DFT results

Compound & Symmetry & System & Theory & Remark & Result \\
\hline
Sr2CuO2Cl2 & I4/mmm & +3% uniaxial strain along [110] & PBEsol+DMFT & - & largest paramagnetic-state d-shell local moment at long times 0.828 Bohr magnetons; instantaneous d-shell moment (maximum over sites) 0.928 Bohr magnetons \\
MoCa2O4 & Cmce & at p = 8 GPa & r2SCAN & - & calculated band-gap energy 0.00 eV \\
Ni3Pd2PtMn4 & P4mm & - & MACE-MPA-0 (machine-learned potential) & - & B_0 164 GPa \\
MgPSe3 & R-3 & - & DD-r2SCANH & - & calculated band-gap energy 3.34 eV \\
SrSbAsO6 & P312 & - & HSE06 & - & calculated band-gap energy 5.02 eV \\
GaCoGe & Pnma & biaxial ε_∥ = -1.5%, (001) plane & LDA & - & N(E) within ~0.4 eV of E_F 0.596 states/eV per atom \\
ZrTiO4 (zirconium titanate) & Pmmm & uniaxial [010] strain of +2.4% & PBEsol & - & average volume per atom 11.8 A^3/atom \\
RuPtAl2 & P4/mmm & - & r2SCAN & - & density 10.69 g cm⁻³; avg. NN distance r_NN 2.606 Å; a-axis length 4.177 Å; lattice constant c 3.118 Å; average of the 12 shortest interatomic distances from the Ru site 2.722 Å \\
LaO2 & P42/mnm & - & MS1 & doubtful: a missing or small moment may come from starting with too little spin, or none & E_f -2.64 eV per atom \\
C2H7N3O2 & P-1 & +1.2% biaxial strain in the (010) plane & MACE-MPA-0+D3(BJ) (machine-learned potential) & - & strain energy per atom 0.249 meV atom⁻¹; average of the two in-plane principal stresses (tension taken as positive) 0.338 GPa \\
TaZrMg2N4 & Imma & Imma ordered phase, 62% dissimilar pairs & r2SCAN & - & density 7.328 g cm⁻³; avg. NN distance r_NN 2.182 Å; a-axis length 6.240 Å; unit-cell edge length b 8.858 Å; lattice constant c 6.180 Å \\
Cu2AuSn & P4/mmm & - & LAK & - & N(E) within ~0.2 eV of E_F 0.277 states/eV per atom \\
IrSbTe & P21/c & - & revTPSS & - & N(E) within ~0.4 eV of E_F 0.078 states/eV per atom \\
SnAg2BeSe4 & I-42m & - & PET-MAD-S 1.6 (machine-learned potential) & - & B_0 53 GPa \\
MnAg8Cu2 & C2/m & - & PBEsol & - & calculated band-gap energy 0.00 eV \\
A15 Ta3Au & Pm-3n & - & LDA & - & N(E) within ~0.2 eV of E_F 1.492 states/eV per atom \\